According to r2SCAN ΔSCF, a defect pair of a Ta atom occupying a Hf lattice site and an Al atom occupying a Zr lattice site in HZO [Pc, No. 7] (polar orthorhombic phase, Hf and Zr in alternate (001) planes, charge -2, atom: Ta with 6 O at 1.98 to 2.19 Å and 1 Zr at 2.91 Å, part of the defect) (remark: such values missed their lab check, which had only other elements; the frozen core may make Ta's shifts 10 to 20% too large) has a Ta 4f core-level binding energy shift relative to substitutional Ta on the Hf site in charge state +1 of -2.54 eV, an initial-state Ta 4f binding-energy shift with respect to the Ta_Hf defect with charge +1 of -2.11 eV and a final-state component of the Ta 4f CLS (vs. Ta_Hf with q = +1) of -0.43 eV.